Calculated properties

We ran HSE06 on MgTiF6 in Fm-3m and found that its calculated widest gap near the Fermi level is 6.839 eV and its calculated gap between filled and empty levels is 6.839 eV.

We ran WC on neutral Ag_Mg in KMgAgSe2 (potassium magnesium silver selenide) in No. 67 (30-atom supercell, elemental reference states) (remark: doubtful: it includes the strain energy of another functional's geometry) and found that its formation energy is 2.9 eV.